At the r²SCAN level, Nb3MoAs6 (Cm) (at 6 GPa) shows a V/N of 17.8 Å³/atom.